DFT results

DFT (PBEsol) run on monoclinic GaAlB2N4 (Pm) finished: polycrystalline P-wave velocity = 10.61 km s⁻¹, vt (polycrystal) = 6.277 km s⁻¹, ΘD (elastic) = 1027 K
DFT (PBEsol) run on rhombohedral Nb6C3N (R3) finished: elastic stiffness c33 = 434.9 GPa, elastic stiffness c44 = 120.3 GPa, isotropic Poisson ratio (VRH) = 0.303, polycrystalline P-wave velocity = 7.472 km s⁻¹, vt (polycrystal) = 3.974 km s⁻¹, ΘD (elastic) = 568.2 K